First-principles data

Formula & Space group & Case & Theory & Remark & Result \\
\hline
alpha-quartz SiO2 & P3221 & B on Si's site next to P on Si's site, charge 0, C1 symmetry, local vibrational mode: the 6th highest of 6, in a phonon gap & r2SCAN & its lab check passed, but had no case like this & harmonic vibrational frequency 923 1/cm; harmonic wavenumber ν̃ after ¹¹B → ¹⁰B isotope substitution of the defect boron atom 931 1/cm \\
4H-SiC & P63mc & Pt on C's site, 4H polytype, quasi-cubic (k) C site, charge +2 & HSE06 & from a small supercell, whose images affect the defect strongly & shortest Pt–Si distance around Pt (×3) 2.25 angstrom; radial force constant k_r between Pt and each of its 3 nearest Si neighbours 14.1 eV/Å²; Pt–Si distance (4th nearest Si atom) 2.34 angstrom; k_stretch(Pt–Si) for the 4th nearest Si 9.5 eV/Å² \\
CH2CHCCH adsorbed on Si-terminated IrSi(011) (axes b < a < c) & - & - & optB88-vdW//rev-vdW-DF2 & the same calculation in rev-vdW-DF2 missed its lab check & chemisorption or physisorption energy (negative if bound) -2.54 eV; formation energy relative to CH4(g) and H2(g) 4.26 eV \\
amorphous Al2O3 with 7.2 OH/nm² & - & reaction C2H5O* + H* → EtOH at a full inhibitor layer of ethanol (bound by EtOH + OH* → C2H5O* + H2O; 5.4 per nm²), slab cell with a surface area of 1.11 nm² & transition-state theory on optB88-vdW//r²SCAN+rVV10 & r2SCAN+rVV10 missed its lab check on layers' densities and losses; one patch of a glass that a learned potential made; the slab has a lower form & Arrhenius activation energy of the forward reaction at 250 °C 0.18 eV; log10 of the forward rate constant in s⁻¹ at 250 °C 11.1; log k_b (base 10, backward reaction, s⁻¹) at 250 °C 11.2; E_A (Arrhenius) for volatile product desorption at 250 °C 0.75 eV; log10 k in s⁻¹ for the product desorption step at 250 °C 9.7 \\
the reaction CH3N(C)CH2C* → CH3N(C)CHC* + H* on Ni(111) & - & - & harmonic transition-state theory on optB88-vdW//rev-vdW-DF2 & the same calculation in rev-vdW-DF2 missed its lab check on barriers & log10(k_f/s⁻¹) at 200 °C 3.4; log10(k_f/s⁻¹) at 300 °C 5.0; log10(k_f/s⁻¹) at 400 °C 6.2; log10(k_rev/s⁻¹) at 300 °C, per site at unit coverages 4.0 \\
free pair of neutral silicon and vanadium atoms & - & ΔE = E_pair − ΣE_atom, lowest electronic state identified & scalar-relativistic ωB97M-V & not checked against measurements & pair interaction energy at an interatomic distance of 0.15 Å 11084.0 eV; pair interaction energy at an interatomic distance of 0.2 Å 6339.0 eV; pair interaction energy at an interatomic distance of 0.25 Å 4025.5 eV; pair interaction energy at an interatomic distance of 0.3 Å 2739.1 eV; pair interaction energy at an interatomic distance of 0.35 Å 1864.2 eV; pair interaction energy at an interatomic distance of 0.4 Å 1302.6 eV \\
Al at the Σ5 (310)[001] symmetric tilt grain boundary in fcc Cu & - & one solute atom per 0.81 nm² & r2SCAN & this method missed its lab check & E_seg at the most favorable segregation site, relative to a substitutional site in bulk Cu (negative if bound) -0.19 eV \\
TiN (100), bare & - & reaction [C4H9O3P]H* + Hf(NMe2)4 → [C4H9O3P]Hf(NMe2)3* + HNMe2 (Hf(NMe2)4 = tetrakis(dimethylamido)hafnium) at a full inhibitor layer of butylphosphonic acid (bound by BuPO3H2 → PC4H10O3* + ½ H2; 5.6 per nm²), slab cell with a surface area of 1.78 nm² & rev-vdW-DF2//r²SCAN+rVV10 & not checked against measurements; from a constrained structure, not a true saddle; its electronic state is in doubt & transition-state energy relative to the adsorbed state 7.05 eV \\
bare Mo(110) & - & reaction Mo(NtBu)2(NMe2)2 → Mo(NtBu)(NMe2)2* + NtBu* (Mo(NtBu)2(NMe2)2 = bis(tert-butylimido)bis(dimethylamido)molybdenum) at a full inhibitor layer of trimethoxy(propyl)silane (bound by Si(nPr)(OMe)3 → SiC5H13O2* + CH2O* + ½ H2; 2.0 per nm²), 1.54 nm² cell & r²SCAN+rVV10 & not checked against measurements; from a constrained structure, not a true saddle; its electronic state is in doubt & E_TS − E(separated reactants) 6.05 eV; transition-state energy relative to the adsorbed state 6.95 eV; shift of the transition-state energy by the inhibitor, inhibited less uninhibited surface, each at its best site 10.88 eV \\
an interstitial N2 molecule in amorphous In-Zn oxide (In:Zn = 1:3) & - & at a site beside a void where it rests at charge 0 as an N2 molecule, with N bonded to no metal, and N bonded to Zn at 2.26 Å, Fermi level at the conduction band minimum, against N2 gas & HISS & a learned potential made the glass; not checked against measurements; without dispersion; one site in one model; includes a lasting rearrangement of the glass & energy required to form the defect in charge state 0 2.16 eV \\
gas-phase ion-pair formation e⁻ + InCl(OtBu) → In(OtBu)⁺ + Cl⁻ + e⁻ & - & - & PBE0-D3(BJ)//ωB97X-D3(BJ) & not checked against measurements & thermodynamic energy threshold E_thr at 0 K 6.62 eV \\
dissociation of adsorbed SiH3 into SiH2* and H* on Si-terminated NbSi2(10-12) & - & - & rev-vdW-DF2 & this method missed its lab check & intrinsic activation energy of the surface step, from the adsorbed reactant 0.15 eV \\